Calculated properties

the reactant complex of the gas-phase abstraction Rh(C2H4)2(acac) + F → Rh(CH3C(O)CHC(CH2)O)(C2H4)2 + HF, doublet; acac: acetylacetonate; r2SCAN-D4//ωB97X-D3(BJ) (remark: not checked against measurements); enthalpy at 298 K relative to the separated reactants: -253.0 kJ/mol